Computed values

Within transition-state theory on RPBE//r2SCAN+rVV10, the reaction O-BBr2* + H2O → O-BBr(OH)* + HBr (co-reactant's ligand exchange; following O-H* + BBr3 → O-BBr2* + HBr; the grafted B is bonded to one O of the surface) on α-cristobalite SiO2(101) with a single-silanol surface concentration of 4.9 × 10¹⁴ cm⁻² (1.63 nm² cell) (remark: r2SCAN+rVV10 missed its lab check on barriers) is found to have a log10(r/s⁻¹) per free site from the gas at 1 Torr and 300 °C of 2.0, a log10(r/s⁻¹) per free site from the gas at 1 Torr and 400 °C of 1.8, a log10 of the first-order rate constant in s⁻¹ for barrier crossing from the adsorbed state at 100 °C of 9.2, a log10 of the first-order rate constant in s⁻¹ for barrier crossing from the adsorbed state at 200 °C of 10.0, a log10 of the first-order rate constant in s⁻¹ for barrier crossing from the adsorbed state at 300 °C of 10.4 and a log10 of the first-order rate constant in s⁻¹ for barrier crossing from the adsorbed state at 400 °C of 10.8. The reaction GeH3SiH3(g) + H* → SiH3* + GeH4(g) (exchange with a surface group; the molecule's Si atom gives one of its own H atoms to the leaving group, and takes the surface's) at a surface Si atom on H/Si(001)-(2×1) surface (2.36 nm² cell) was studied in transition-state theory on r2SCAN+rVV10 (remark: not checked against measurements; a lower path may exist), where its log10(r/s⁻¹) per free site from the gas at 1 Torr and 400 °C equals -10.5, its log10(r/s⁻¹) per free site from the gas at 1 Torr and 600 °C equals -7.4, its log10(r/s⁻¹) per free site from the gas at 1 Torr and 800 °C equals -5.5, its log10(r/s⁻¹) per free site from the gas at 1 Torr and 1000 °C equals -4.1, its log10 of the first-order rate constant in s⁻¹ for barrier crossing from the adsorbed state at 400 °C equals -1.9 and its log10 of the first-order rate constant in s⁻¹ for barrier crossing from the adsorbed state at 600 °C equals 1.5. The reaction SiH2Br2(g) → SiH2Br* + Br* (dissociative adsorption) at two bonded surface atoms (bare Ge and bare Ge) on H-covered Ge(110) surface, apart from the reacting sites (1.36 nm² cell) was studied in transition-state theory on HSE06-D3(BJ)//r2SCAN+rVV10 with a ωB97M-V cluster correction (remark: r2SCAN+rVV10 missed its lab check on barriers), where its log10(rate/s⁻¹) per free site from the gas at 1 Torr, 300 °C equals 1.5, its log10(rate/s⁻¹) per free site from the gas at 1 Torr, 400 °C equals 1.4, its log10(rate/s⁻¹) per free site from the gas at 1 Torr, 500 °C equals 1.3, its log₁₀ of the first-order rate constant for reaction from the adsorbed state, in s⁻¹, at 300 °C equals 8.6, its log₁₀ of the first-order rate constant for reaction from the adsorbed state, in s⁻¹, at 400 °C equals 9.1 and its log₁₀ of the first-order rate constant for reaction from the adsorbed state, in s⁻¹, at 500 °C equals 9.5.